Calculated properties

A Ga–Mg defect pair (Ga(Si)–Mg(Si)) in 4H-carborundum (4H polytype, charge -1, spin 1, on the hexagonal site of Si and the quasi-cubic site of Si, about C1 symmetry, nucleus: Si with 4 C at 1.81 to 1.89 Å, 1.81 Å from the atom with the most spin) was studied in r2SCAN on HSE06 geometries (remark: the ground state is unsure), where its Voronoi spin population of the atom equals 0.002 electrons.